Computed values

Task: estimate the DFT-r2SCAN result for tetragonal FeCoSi$_4$ (P4/mmm) (spin-unpolarized).
Answer: atomic volume 13 Å3/atom

Task: estimate the r²SCAN+rVV10 result for orthorhombic SnNbF$_6$ (Cmce).
Answer: crystal density 5.07 g/cm3, energy relative to competing phases -3 meV/atom and cohesive energy of the solid 4.95 eV/atom

Q: What does DFT-r2SCAN give for the (210) surface of HfPtCu (Pnma)?
A: The WF is 4.5 eV.

Q: What does DFT-r2SCAN give for tetragonal Cd$_2$AuGaS$_4$ (I$\bar{4}$2m)?
A: The enthalpy of formation is -0.6 eV/atom.

Q: What does r²SCAN+rVV10 give for trigonal CoBi$_3$ (P$\bar{3}$m1)?
A: The crystal density is 9.79 g/cm3, the energy relative to competing phases is 121 meV/atom, the cohesive energy of the solid is 3.04 eV/atom and the N(E$_F$) is 0.39 per eV per atom.

Q: What does r²SCAN+rVV10 give for a (017)-oriented orthorhombic La$_2$Th$_3$ surface (Immm)?
A: The surface energy is 1.1 J/m2.

Task: estimate the r²SCAN+U+rVV10 result for monoclinic VSbO$_4$Se (P2$_1$).
Answer: crystal density 5.35 g/cm3 and energy relative to competing phases 55 meV/atom

Task: estimate the DFT-r2SCAN result for WFe4Be2Si (I4/mcm).
Answer: crystal density 8.26 g/cm3, cohesive energy of the solid 4.89 eV/atom and N(E$_F$) 0.373 per eV per atom

Task: estimate the DFT-r2SCAN result for monoclinic bismuth(III) oxide (C2/c).
Answer: crystal density 9.15 g/cm3, energy relative to competing phases 43 meV/atom and cohesive energy of the solid 3.86 eV/atom
In the lab, Bi2O3 (P21/c) shows a density of 9.33 g/cm³ (296.45 K) and a cohesive energy of 3.61 eV per atom (heats of formation).

Task: estimate the r²SCAN+rVV10 result for orthorhombic Cd$_2$Sc$_2$O$_5$ (Pbam).
Answer: crystal density 6.01 g/cm3, energy relative to competing phases 54 meV/atom and cohesive energy of the solid 5.52 eV/atom

Q: What does r²SCAN+rVV10 give for tetragonal holmium oxybromide (P4/nmm) (orbitals: Br Ho O)?
A: The monolayer VBM Br(s) fraction is 0.00 %, the Br p contribution to the monolayer valence band maximum is 55 %, the monolayer VBM Ho(s) fraction is 0.00 %, the proportion of holmium d states at the valence-band edge of an isolated monolayer is 0.00 %, the monolayer VBM O(s) fraction is 0.00 % and the O p contribution to the monolayer valence band maximum is 44 %.

Task: estimate the r²SCAN+DMFT at 600 K with a fixed double counting result for cubic Mo$_3$MnFe$_2$NH$_2$ (Fd$\bar{3}$m) (double counting: fixed, bands: r2scan, kelvin: 600).
Answer: magnetic-ion contribution to the states at the poorer edge of the DMFT gap (0 if there is no gap or a wide band sets it) 0.00 %

Task: estimate the r²SCAN+U result for a (001)-oriented monoclinic Mn$_3$PdF$_8$ surface (P2).
Answer: surface energy 0.7 J/m2

Q: What does DFT-r2SCAN give for orthorhombic NaCaSb (Pnma)?
A: The modulus of rigidity is 11 GPa and the E is 28 GPa.

Task: estimate the r²SCAN+rVV10 result for tetragonal Bi$_2$InO$_2$S$_2$Cl (I4mm).
Answer: total magnetic moment per atom 0.0 μ_B/atom

Task: estimate the DFT-r2SCAN result for rhombohedral HfV$_2$Co (R$\bar{3}$m).
Answer: atomic volume 15 Å3/atom